Simulation summary

compound	symmetry	case	theory	remark	result
β-Si3N4	P63/m	P on Si's site next to interstitial H, net spin 0 μB at charge 0 and 1 μB at charge -1	HISS	it has rearranged away from the named sites; one charge is never the lowest (negative U); from an extrapolated curve; such values missed their lab check	reorganisation energy λ for q = -1, starting at the q = 0 equilibrium geometry 2.00 eV; HR factor, q = -1, starting at the q = 0 geometry 50
monoclinic HfO<sub>2</sub>	-	Ag-on-Hf substitution, net spin 0 μB at charge +1 and 1 μB at charge 0	DD-r2SCAN	one charge is never the lowest (negative U); from an extrapolated curve; such values missed their lab check	reorganisation energy λ for q = +1, starting at the q = 0 equilibrium geometry 4.45 eV
Si	-	Y interstitial, net spin 1 μB at charge +2 and 2 μB at charge +1	DD-r2SCAN	the spin is unsure; such values missed their lab check	reorganisation energy λ for q = +2, starting at the q = +1 equilibrium geometry 0.07 eV; HR factor, q = +2, starting at the q = +1 geometry 2.6; effective vibrational quantum ħΩ at charge +2 along the generalized coordinate Q between charge states +2 and +1 26 meV; reorganisation energy λ for q = +1, starting at the q = +2 equilibrium geometry 0.06 eV; HR factor, q = +1, starting at the q = +2 geometry 2.5; effective vibrational quantum ħΩ at charge +1 along the generalized coordinate Q between charge states +2 and +1 25 meV
α-quartz SiO<sub>2</sub>	No. 154	Fe-on-Si substitution, net spin 3 μB at charge +1 and 4 μB at charge 0	HSE06 hybrid DFT	from an extrapolated curve; such values missed their lab check	reorganisation energy λ for q = +1, starting at the q = 0 equilibrium geometry 0.97 eV; HR factor, q = +1, starting at the q = 0 geometry 21
4H-SiC	P63mc	Be on C's site, on the quasi-cubic site of C, net spin 1 μB at charge +3 and 0 μB at charge +2	DD-r2SCAN	it has rearranged away from the named sites; a lower electronic state was found; such values missed their lab check	reorganisation energy λ for q = +3, starting at the q = +2 equilibrium geometry 0.69 eV; HR factor, q = +3, starting at the q = +2 geometry 18; effective vibrational quantum ħΩ at charge +3 along the generalized coordinate Q between charge states +3 and +2 34 meV; reorganisation energy λ for q = +2, starting at the q = +3 equilibrium geometry 0.72 eV; HR factor, q = +2, starting at the q = +3 geometry 16; effective vibrational quantum ħΩ at charge +2 along the generalized coordinate Q between charge states +3 and +2 41 meV